Calculated properties

When SrTiO3 in its perovskite form ((001) film clamped to the lattice of BaSnO3, space group Ima2, pseudocubic axes a ≤ b) is calculated with LDA (remark: the same calculation in PBEsol on the r2SCAN+rVV10 structure missed its lab check), the optical dielectric constant ε_opt (E ∥ a) is 5.07, the high-frequency relative permittivity ε∞ in the b direction is 5.07 and the ε^∞_cc is 5.54. When the reaction O-[C3H9Si]* + MoO2Cl2 → O-MoOCl2(O[C3H9Si])* at a full inhibitor layer of (dimethylamino)trimethylsilane (bound by SiMe3(NMe2) + H* → SiC3H9* + C2H7N; 2.5 per nm²), less one molecule per cell, on a-HfO2 with an OH site density of 6.7 sites/nm² (supercell area of 1.19 nm²) is calculated with r2SCAN+rVV10 (remark: one patch of a glass that a learned potential made), the transition-state Bader charge of the reacting Si atom is 2.98 e and the transition-state Bader charge of the reacting Mo atom is 2.61 e. We ran r2SCAN+rVV10 on cation-deficient rocksalt Zn0.67Mg0.33O with 4.17% Y and 2.08% compensating vacancies on the cation sublattice (fully relaxed, single Zn29Mg16Y2O48 SQS) and found that its mean Zn charge state from Bader partitioning, positive for electron loss is 1.32 e, its mean Mg charge state from Bader partitioning, positive for electron loss is 1.75 e, its mean Y charge state from Bader partitioning, positive for electron loss is 2.16 e and its mean O charge state from Bader partitioning, positive for electron loss is -1.47 e. When isolated Ni atom on substrate-free 1H-WSe2 single layer with two side-by-side through-thickness Se divacancies is calculated with HSE06+rVV10 on r2SCAN+rVV10 geometries (remark: not checked against measurements; a trap on the path costs more to leave; assumes that the spin changes freely; leaving the opening costs more), the cross-layer diffusion barrier starting at the landing site is 1.14 eV. When a C atom (bonded to 2 O and C) of intact adsorbed acetic acid on bare Ge(100), with buckled dimers (p(2×2)) (coverage 0.78 per nm²) is calculated with PBEsol ΔSCF on r2SCAN+rVV10 geometries (remark: less sure, as electrons probably drifted into a level that the hole pulls down), the EB(C 1s) (adsorbate-free surface E_vac = 0, calibrated to one experimental line) is 293.14 eV. We ran r²SCAN on hydrogen interstitial (H_i) in amorphous In-Ga oxide with In:Ga = 1:1 (charge +1, H bonded to an O whose In neighbours lie at 2.06 and 2.15 Å, next O at 1.66 Å from the H) (remark: a learned potential made the glass; this method's wavenumbers just missed their lab check) and found that its O-H stretching mode frequency (harmonic) is 3041 cm^-1, its O-H bond length is 0.997 Å and its net atomic charge of H from Bader analysis is 0.62 e. When Ca-doped polar orthorhombic Hf0.5Zr0.5O2 (Pca2₁) with Ca on 3.12% of cation sites and charge-compensating vacancies on 1.56% of O sites (-2% biaxial strain relative to the polar phase's (001) plane, lowest-energy orientation for this phase, one Zr16Hf15CaO63 SQS cell) is calculated with LDA (remark: not checked against measurements), the smallest pseudocubic lattice constant is 4.901 Å, the length of the middle pseudocubic axis is 5.095 Å and the long-axis lattice parameter of the pseudocubic cell is 5.223 Å. We ran PBEsol on HSE06 geometries on a substitutional B dopant next to interstitial Si (B_Si–Si_i) in diamond cubic silicon (charge 0, spin 1/2, about Cs symmetry, nucleus: Si with 4 Si at 2.34 to 2.35 Å, 3.48 Å from the atom with the most spin, mean of 2 alike) (remark: this charge is never the stable one) and found that its local spin population from Voronoi analysis is 0.030 electrons. When an O atom (neighbours Ga at 1.82 Å (which has 4 O), Ga at 1.89 Å (5 O), In at 2.09 Å (5 O); 2.66 Å from the defect) at an O vacancy (charge 0; the missing O was bonded to 1 In, 2 Ga and 1 Zn; nearest metals Ga at 1.6 Å, In at 1.7 Å, Ga at 2.5 Å, Zn at 2.6 Å and In at 3.8 Å) in amorphous oxide with a metal composition of In:Ga:Zn = 1:2:1 is calculated with r2SCAN ΔSCF (remark: not checked against measurements; a learned potential made the glass), the ΔEB(O 1s) with respect to the pristine-film O average is 0.22 eV. We ran r²SCAN on Ti incorporated on the Ga sublattice next to interstitial O (Ti_Ga–O_i) in β-gallium(III) oxide (C2/m) (charge +1, at a 6-fold site of Ga and a 3-fold site of O, C1 symmetry, local vibrational mode: the only one, mainly a stretch of O-O) (remark: its lab check passed, but had no case like this) and found that its harmonic wavenumber is 863 cm^-1, its harmonic LVM frequency with the defect's ¹⁶O replaced by ¹⁸O is 845 cm^-1 and its harmonic wavenumber after ¹⁶O → ¹⁸O isotope substitution at an O site 1.49 Å from the defect O atom is 838 cm^-1. We ran transition-state theory on HSE06-D3(BJ)//r2SCAN+rVV10 on the reaction O-H* + HfCp2Cl2 → O-Hf(C5H5)2Cl* + HCl (HfCp2Cl2 = dichlorobis(cyclopentadienyl)hafnium) on methylated a-SiO2 slab modeling SiOCH, bearing 2.8 Si-CH3 groups and 1.4 OH groups per nm² (1.45 nm² periodic slab, gas held at 10 Pa) (remark: r2SCAN+rVV10 missed its lab check on sticking probabilities; one patch of a glass that a learned potential made; the slab may have a lower form) and found that its Arrhenius activation energy for reaction from the adsorbed state (250 °C) is 0.61 eV, its log k (base 10, k in s⁻¹) for the surface reaction from the adsorbed state at 250 °C is 5.8, its decadic logarithm of the reverse reaction rate constant, k in s⁻¹, at 250 °C is 8.3 and its log10 of the reaction probability per surface collision at 250 °C is -3.4. We ran LAK on r2SCAN geometries on an O atom (bonded to 1 In and 2 Ga; 2.90 Å from the defect) at an O vacancy holding one H (charge +1; as H on metal; the missing O was bonded to 2 In, 1 Ga and 1 Zn; nearest metals Ga at 2.0 Å, In at 2.3 Å, In at 2.5 Å, Zn at 2.5 Å and In at 3.4 Å) in amorphous oxide with a metal composition of In:Ga:Zn = 5:1:3 (remark: such values missed their lab check; a learned potential made the glass) and found that its ¹⁷O NMR quadrupolar coupling parameter C_Q is 5.13 MHz. When a free pair of neutral iodine and platinum atoms (most stable electronic state found) is calculated with scalar-relativistic r2SCAN, the HOMO level at 1.5 Å separation is -5.14 eV, the HOMO level at 1.6 Å separation is -5.10 eV, the HOMO level at 1.8 Å separation is -5.17 eV, the HOMO level at 2 Å separation is -5.35 eV and the HOMO level at 2.2 Å separation is -5.55 eV. We ran scalar-relativistic LDA on an isolated pair of neutral Ni and Re atoms (lowest electronic state found, relative to the separate atoms) (remark: not checked against measurements) and found that its V(r = 0.35 Å) is 7453.6 eV, its V(r = 0.4 Å) is 5019.8 eV, its V(r = 0.45 Å) is 3500.1 eV, its V(r = 0.5 Å) is 2507.1 eV, its V(r = 0.6 Å) is 1336.4 eV and its V(r = 0.7 Å) is 720.1 eV. When the surface reaction Al(CH3)2(ads) + RhCl3(ads) → Al(CH3)2Cl(ads) + RhCl2(ads) on Rh(111) is calculated with rev-vdW-DF2 (remark: this method puts whole depositions too far uphill), the reaction energy with each species adsorbed separately is -0.04 eV. We ran transition-state theory on r2SCAN+rVV10 (no better than guessing on published processes) on the initial uptake of WCl5 after the inhibitor acetylacetone (enol) (100 Pa; a full layer wherever it stays) on clean W(110) surface versus an a-SiO2 surface with 4.1 OH groups per nm² (at 10 Pa precursor) (remark: this method missed its lab check on sticking probabilities; first steps on ideal surfaces, not a film's selectivity; one patch of a glass that a learned potential made; the limits are for a further step that takes 1 s or no time; the slab has a lower form; this approach missed its lab check on selectivity; uptake on W(110) is rough) and found that its lower limit of log10 r_uptake(W(110)) − log10 r_uptake(SiO2) at 250 °C is -9.5, its lower limit of log10 r_uptake(W(110)) − log10 r_uptake(SiO2) at 400 °C is -10.8, its lower limit of log10 r_uptake(W(110)) − log10 r_uptake(SiO2) at 550 °C is -11.3, its maximum log10 ratio of uptake rates, W(110) over SiO2, at 250 °C (upper bound) is -3.8, its maximum log10 ratio of uptake rates, W(110) over SiO2, at 400 °C (upper bound) is -3.3 and its maximum log10 ratio of uptake rates, W(110) over SiO2, at 550 °C (upper bound) is -2.7. We ran HSE on defect complex of an oxygen vacancy and an added sulfur atom near the a-Al2O3/a-InGaZnO4 heterointerface (6.4 Å deep in a-InGaZnO4, measured from interface 1) (remark: one site in one model; the defect moves or rebonds away from this site; a lower structure may be missing; its depth differs with its charge; not checked against measurements) and found that its binding energy with respect to atomic S (positive = exothermic binding), q = +2 → +2 is 1.56 eV, its E_bind of S (isolated-atom reference, positive = stable against loss of the atom), EF at the amorphous InGaZnO4 VBM is 2.22 eV and its energy gain on capture of a free S atom (positive if bound), Fermi level at the centre of the a-InGaZnO4 gap is 1.56 eV. When the surface reaction IrCl3* + B* ⟶ IrCl2* + BCl* on the Ir(111) slab is calculated with r2SCAN+rVV10//rev-vdW-DF2 (remark: the same calculation in rev-vdW-DF2 missed its lab check), the barrier height from the separately adsorbed reactants is 0.75 eV. We ran HSE06 (partly with r2SCAN force constants) + T-matrix and Boltzmann transport on Pd incorporated on the Si sublattice (Pd_Si) in 4H-silicon carbide (4H, Si(h) site, charge state -1, 3 unpaired electrons, free-carrier scattering neglected, defect concentration 1×10²⁰ cm⁻³) (remark: the same calculation in r2SCAN missed its lab check on dopants that give free carriers; the defect's scattering is probably a little low; leaves out scattering by the defect's spin or reorientation; from a small supercell, whose images affect the defect strongly) and found that its 300 K lattice thermal conductivity k⊥c is 177 W/(m·K) and its κph(300 K) along c is 155 W/(m·K). We ran r²SCAN on aluminum on the indium site with added hydrogen near the interface of a-HfO2 on a-In3GaZn2O8 (6.9 Å deep in a-In3GaZn2O8, measured from interface 1) (remark: one site in one model; includes a wider rearrangement of the stack; not checked against measurements) and found that its E_bind of H (isolated-atom reference, positive = stable against loss of the atom), EF at the amorphous In3GaZn2O8 VBM is 4.69 eV, its energy gain on capture of a free H atom (positive if bound), Fermi level at the centre of the a-In3GaZn2O8 gap is 4.10 eV and its binding energy with respect to atomic H (positive = exothermic binding) at EF = EC of amorphous In3GaZn2O8 is 3.51 eV. When Ag incorporated on the Al sublattice (Ag_Al) in B2 nickel monoaluminide (Pm-3m) is calculated with GGA-PBEsol (remark: not checked against measurements), the relaxation volume ΔV_rel is 3.8 Å³, the strain derivative of the formation energy under tensile biaxial strain in the (001) plane is -29 meV/% and the strain derivative of the defect formation energy under uniaxial tension along [100] is -9 meV/%. We ran r²SCAN on Ge incorporated on the La sublattice (Ge_La) in hexagonal lanthana (P-3m1) (charge -1, atom: O with 3 La at 2.30 to 2.34 Å, 3.2 Å from the defect) and found that its O Bader charge q (ground state) is -1.34 e and its change in O Bader charge relative to the perfect crystal is 0.03 e. We ran r²SCAN on an O atom (bonded to 3 In and 1 Ga; to 2 In and 1 Ga without the defect; 3.60 Å from the defect) at an O vacancy holding one H (charge -1; as H on metal; the missing O was bonded to 4 In; nearest metals Ga at 1.6 Å, In at 2.2 Å, In at 2.3 Å, In at 2.6 Å and In at 3.7 Å) in amorphous In-Ga oxide (In:Ga = 3:1) (remark: not checked against measurements; a learned potential made the glass; it may ionize in a larger cell; metals trap two of the electrons, and in HSE06 such forms are almost never as stable as charge +1; without the cell's charged background, about 0.2 eV higher per unit of positive charge; with the core hole its sign may differ) and found that its O 1s binding energy shift in the initial-state approximation, relative to the O mean in the pristine film is 0.67 eV and its initial-state contribution to the O 1s binding energy shift, referenced to the same atom with no defect present is 0.18 eV. We ran LAK on r2SCAN geometries on a Ga atom (bonded to 4 O; 2.73 Å from the defect) (the lower in coupling of 2 such) at an O vacancy holding two H (charge +2; as one H on metal and a hydroxyl; the missing O was bonded to 1 Ga and 3 Zn; nearest metals Ga at 1.7 Å, Zn at 2.0 Å, Zn at 2.1 Å, Zn at 2.4 Å and Ga at 3.3 Å) in amorphous oxide with a metal composition of In:Ga:Zn = 1:3:6 (remark: such values missed their lab check; a learned potential made the glass; includes a lasting rearrangement of the glass; the sign means little, as η is near 1) and found that its nuclear quadrupole coupling constant C_Q of ⁷¹Ga is 10.9 MHz.